DFT results

* TiCoNiAl (space group F-43m), Au substituting for Co, 1 in 8: r2SCAN meta-GGA substitution energy 0.4 eV
* Mn2CrGeN (space group I4/mcm), (100) surface, 5.2 Å film: GGA-PBEsol work function 3.9 eV
* monoclinic Ti-Cu-Al compound Ti7CuAl6 (space group P2/m, No. 10), Mo substitutional on Ti (site 2 of 4), on 1 of 14 sublattice sites: HSE06 hybrid DFT density of states within about 0.4 eV of the Fermi level 0.591 states/eV per atom
* Nb2C (space group P-3m1), (10-10) surface, 13.5 Å film: PET-OMat-S (machine-learned potential) surface energy 2.8 J/m2